| Compound | Space group | System | Theory | Remark | Result |
|---|---|---|---|---|---|
| Eu₂PBr₂ (0001) | P3̄m1 | - | r2SCAN+rVV10 | - | surface energy 0.10 J/m² |
| GeSbTe₂Se | Cmc2₁ | - | r2SCAN+rVV10 | - | volume 29.2 Å³ per atom |
| Zn₂Sb₂O₇ | C2/c | - | DFT-HSE06 | - | calculated least direct gap 3.47 eV; calculated band gap with spin-orbit coupling 3.40 eV |
| SnSc₃N (110) | Pm3̄m | - | DFT-r2SCAN | - | surface energy 1.53 J/m² |
| Al₂InNi₅ (130) | Cmmm | non-spin-polarized | DFT-r2SCAN | - | work function 4.49 eV |
| Ca₃AsP | P2₁/c | - | r2SCAN+rVV10 | - | magnetic moment 0.00 μB per atom |
| K16Si7CSe8S16 | Cm | - | r2SCAN+rVV10 | - | magnetic moment 0.00 μB per atom |
| Al₃InN₄ | Cm | - | DFT-r2SCAN | - | bulk modulus 191 GPa |
| Mn₂YbSb₂ | P3̄m1 | - | DFT-r2SCAN | - | shear modulus 29 GPa; Young's modulus 72 GPa |
| GaBa₄Ge₃ | Pmm2 | - | DFT-r2SCAN | - | volume 33.7 Å³ per atom |
| Ta₂ThO₇ (100) | Cmcm | - | DFT-r2SCAN | - | ionization energy 7.02 eV |
| Ni₂ZrCaAs₂ (011̄2) | P3̄m1 | non-spin-polarized | r2SCAN+rVV10 | - | work function 4.05 eV |
| Ti₂Zr₃Pb₅O₁₅ | Cm | - | DFT-r2SCAN | - | magnetic moment 0.00 μB per atom |
| Sc5Zr4N10 | C2/m | - | DFT-r2SCAN | - | elongation of the equilibrium shape 1; flatness of the equilibrium shape 1.031; share of the equilibrium shape on its main form of face 34 %; mean surface energy of the equilibrium shape 1.34 J/m²; formation energy of a 5 nm particle -1.845 eV per atom; sphericity of the equilibrium shape 0.81 |
| Fe₅Mn₂₄ | Fmm2 | - | DFT-r2SCAN | the magnetic order is undecided | magnetic moment 0.00 μB per atom |
| PtPb4 | Ccce | - | DFT-r2SCAN | - | formation energy -0.17 eV per atom |
| Ti4SnO10 | P-1 | - | G₀W₀@r2SCAN, before the exciton | - | calculated band gap by G0W0, before the exciton 3.53 eV |
| SnZrS₃ | Pnma | - | r2SCAN+rVV10 | - | magnetic moment 0.00 μB per atom |
| Ga₈Sr₈O₁₉ (111̄) | Cm | - | DFT-r2SCAN | may be polar | surface energy 1.20 J/m² |
| V₈NbZr₃Ca₄O₃₂ | I4̄2m | - | DFT-r2SCAN | - | formation energy -3.00 eV per atom |
| CaLiN | P4₂/mmc | - | DFT-HSE06 | - | calculated least direct gap 2.48 eV; density 2.22 g/cm³; energy above competing phases 11 meV/atom |
| Ge₃SiTe₄ | R3m | - | r2SCAN+rVV10 | - | volume 26.7 Å³ per atom |
| AlPdTh | P6̄2m | - | DFT-r2SCAN | - | volume 21.4 Å³ per atom |
| Mn₄TbSi₂ | P4₂/mnm | - | DFT-r2SCAN | - | density 6.43 g/cm³; energy above competing phases -30 meV/atom; states at Fermi level 0.49 per eV per atom |